DFT results

a-InGaZnO4 (cooling rate 270 K/ps), O atom (bonded to 2 In, 1 Ga and 1 Zn; 3.12 Å from the defect) at interstitial H (charge -1; as a hydroxyl; nearest metals Zn at 2.3 Å, In at 2.5 Å, In at 2.6 Å, In at 2.7 Å and In at 2.9 Å) by LAK on r2SCAN geometries (remark: such values missed their lab check; a learned potential made the glass; metals trap two of the electrons, and in HSE06 such forms are almost never as stable as charge +1) -> nuclear quadrupole coupling constant C_Q of ¹⁷O 2.16 MHz